## β-silicon carbide, antisite carbon on the silicon sublattice, 3C structure, net charge 0, tetrahedral (T$_d$) configuration
r2SCAN results
mean distance from C to 4 C neighbours (for the defect's C): 1.682 Å
net spin moment: 0 μB

## gas-phase reaction Ru(allyl) → Ru + allyl
PBE0-D3(BJ)//ωB97X-D3(BJ) results
remark: not checked against measurements; an atom's spin-orbit lowering may be too small
bond dissociation energy at 0 K: 2.60 eV

## decomposition of surface-bound CH$_4$ to surface-bound CH$_3$ and H on Mo(321) with 5.4 coadsorbed C atoms per nm², slab area 1.11 × 10⁻¹⁴ cm² per cell
rev-vdW-DF2 results
remark: not checked against measurements; the surface itself rearranges; the layer rearranges into a lower form than its reference; the layer has a lower arrangement that the search missed
reaction energy (each species adsorbed separately): -1.18 eV

## gas-phase reaction SiH$_2$Cl$_2$ + H$_2$O$_2$ → SiHCl$_2$OOH + H$_2$
CCSD(T)//ωB97X-D3(BJ) results
remark: the same calculation in ωB97M-V missed its lab check on activation energies
activation enthalpy at 298 K (from separated reactants, singlet path): 137.9 kJ/mol

## hydroxylated monoclinic ZrO$_2$(-111) facet bearing 4.5 bridging OH groups per square nanometer, reaction O-H* + Ru(EtCp)2 → O-Ru(EtCp)* + EtCpH (Ru(EtCp)2 = bis(ethylcyclopentadienyl)ruthenium) at a full inhibitor layer of aniline (bound by aniline + OH* → C6H6N* + H2O; 2.3 per nm²), 1.33 nm² periodic slab, gas held at 10 Pa
transition-state theory on rev-vdW-DF2//r2SCAN+rVV10 results
remark: not checked against measurements; from a constrained structure, not a true saddle; with estimated vibrations
log10 of the net rate per site in s⁻¹, ignoring competing reactions (150 °C): -15.1
log10 of the net rate per site in s⁻¹, ignoring competing reactions (250 °C): -12.6
log10 of the net rate per site in s⁻¹, ignoring competing reactions (350 °C): -10.8

## N on O's site in a stack of orthorhombic Hf0.5Zr0.5O2 between W(001) electrodes with 6.0 more O per nm², at interface 1, in the electrode monolayer next to the oxide, with 1 W–defect and 2 Zr–defect bonds, 7.5×10¹³ cm⁻²
r2SCAN results
remark: one site in one model; the defect moves or rebonds away from this site; includes another atom's leaving its site; includes a wider rearrangement of the stack; only its sign was checked against measurements
shift of the electron barrier (positive if the effective work function rises): -0.12 eV

## clean Ru(0001), reaction Ru(chd)(CO)3 → C9H7O3Ru* + H* (by C-H scission; Ru(chd)(CO)3 = tricarbonyl(1,3-cyclohexadiene)ruthenium) at a full inhibitor layer of butylphosphonic acid (bound by BuPO3H2 → PC4H10O3* + ½ H2; 5.7 per nm²), less one molecule per cell,, 1.57 nm² of surface per supercell
rev-vdW-DF2//r2SCAN+rVV10 results
remark: not checked against measurements; the reference layer relaxed to a lower form
reaction energy (from the separated reactants to the adsorbed products): 2.03 eV

## β-Si$_3$N$_4$(0001) surface with 6.0 NH$_2$/nm² and 6.0 NH/nm², reaction N-H* + N-SiH2(NEt2)* → (N)2SiH2* + HNEt2 (later ligand exchange; following N-H* + SiH2(NEt2)2 → N-SiH2(NEt2)* + HNEt2; the grafted Si is bonded to one NH of the surface), slab model with a 1.50 nm² lateral cell
HSE06-D3(BJ)//r2SCAN+rVV10 results
remark: r2SCAN+rVV10 missed its lab check on barriers
activation barrier: 1.83 eV
reverse barrier (from the adsorbed products): 1.61 eV